When Ag$_3$Sn$_5$P$_6$ (I$\bar{4}$3m) (temperature: 900, bands: hse06, carriers: electrons, doping: 19) is calculated with AMSET without the carriers' screening of phonons (r²SCAN's bands fitted to HSE06's, with spin-orbit coupling), the μ$_e$ (AMSET, 900 K) is 111 cm²/(V s), the AMSET-calculated n-type mobility at 900 K along the axis with the second-highest mobility is 111 cm²/(V s), the fraction of electron scattering due to polar phonons in the pure crystal at 900 K is 95 %, the polar optical phonon scattering rate of electrons in the pure crystal at 900 K is 47.0 per ps, the AMSET-calculated mobility at 900 K for an electron concentration of 10¹⁹ cm⁻³ is 92 cm²/(V s) and the σ (AMSET, n$_e$ = 10¹⁹ cm⁻³, T = 900 K) is 147 S/cm.